HSE06@PBE run on wurtzite gallium nitride (P63mc), +1% biaxial strain in the (0001) plane finished: computed min. direct gap = 3.087 eV; vs observed: unstrained GaN (P63mc): band gap 3.5 eV (bulk)
LDA run on AlGa2PAs2 (P3m1), +0.75% biaxial strain in the (11-20) plane finished: volume = 21.7 Å³ per atom
AM05 run on Sn2Al2FeMn (P-4m2), -3.6% biaxial strain in the (001) plane, other dimensions held finished: net magnetic moment μ = 0.37 μB per atom
PET-MAD-S 1.6 (machine-learned potential) run on Bi2SnMg (R3m) finished: volume = 37.5 Å³ per atom